Compound & System & Method & Remark & Absolute IR intensity A per cell (E ∥ surface, both directions summed) [km/mol] \\
\hline
siloxane-terminated α-quartz SiO2(0001) & band of the antisymmetric deformation of CH3 bonded to N (4 modes per cell) at the reacting site after the step SiMe3(NMe2) → SiMe3* + NMe2*, cell covering 1.4 square nanometres & DFT (PBEsol) & not checked against measurements; the product may have lower forms; rough, from few k-points & 46 \\